Calculated properties

[r2SCAN with independent particles and r2SCAN's gap, at long wavelengths] chalcopyrite-type ZnGeP₂, gap: own, wavelength: 589, thickness: 500: n(0) (IPA) = 3.29, IPA birefringence Δn(0) in the static limit = 0.025; vs measured: refractive index = 3.1 (chalcopyrite, mid-infrared), size of the birefringence = 0.039 (single crystal, positive uniaxial)
[r2SCAN+rVV10] Sc₄As₂S₃ [P3̄m1, trigonal]: density = 3.72 g/cm3, energy above the lowest-energy combination of other phases = 107 meV per atom, cohesive energy of the solid = 5.42 eV per atom
[DFT (r2SCAN)] WHfC₂ [P6₃/mmc, hexagonal]: modulus of rigidity = 224 GPa, Young's modulus E = 547 GPa
[r2SCAN+D4] Pt3Bi4 [R-3m]: energy cost of exfoliation per unit area (ΔE_exf) = 49.8 meV/Å², exfoliation energy per unit area without the van der Waals term = 19.1 meV/Å²